DFT results

PBEsol gives TaNbRe2 (C2/m, No. 12) a V/N of 15.9 Å³/atom.
CHGNet 0.3.0 (machine-learned potential) predicts that MoAlGe (P3212, No. 153) has a V/N of 15.3 Å³/atom.
AM05 gives a sheet of LiFeI4 an ionization potential (IP) of 5.53 eV.
PET-OMat-S (machine-learned potential) predicts that LaSbN2Br2 (Pmm2, No. 25) (remark: doubtful: it includes the strain energy of another functional's geometry) has a formation energy of -0.60 eV per atom.
PW91 gives Cd2AsI (P3m1, No. 156) (on the lattice of Hg2AsI) a density of states within about 0.2 eV of the Fermi energy of 0.176 states/eV per atom and an average band velocity magnitude at E_F of 4.366 10⁵ m/s.
PBE+D3(BJ) predicts that Ga2Te3 (R-3m) has a density of 6.717 g/cm3, an average nearest-neighbor distance of 2.791 Å, a unit-cell parameter a of 4.069 Å, a unit-cell parameter c of 27.02 Å and a Ga-site bond length averaged over the 6 nearest neighbours of 2.853 Å. When Ga2Te3 (α, F-43m) is measured, the density is 5.57 g/cm³ (300 K).
r²SCAN gives TaWN2 (P4/mmm, No. 123) a V/N of 10.5 Å³/atom.
PBE predicts that CuBiS2 (Pnma) (-1.5% uniaxial strain along [100]) has a harmonic mean of the directional hole effective masses of 2.752 m_e, a total energy per atom referenced to zero strain of 1.131 meV atom⁻¹ and a uniaxial stress (+ tensile, − compressive) of -0.995 GPa.
GFN1-xTB (tight binding) predicts that AlB3N4 (Pmm2, No. 25) (at 4.5 GPa) has a V/N of 9.2 Å³/atom.
PBEsol predicts that Ru3Ni2 (P-3m1) has a density of states within about 0.2 eV of the Fermi energy of 1.292 states/eV per atom.
PBEsol predicts that Cd3AsSb (Pm-3m) has a density of states within about 0.2 eV of the Fermi energy of 0.890 states/eV per atom.
optB88-vdW predicts that WMo3Se8 (Imm2, No. 44) has a V/N of 21.5 Å³/atom.